SOGGA predicts that La2PtCuGe4 (space group C2) has a density of states within about 0.4 eV of the Fermi level of 0.360 states/eV per atom.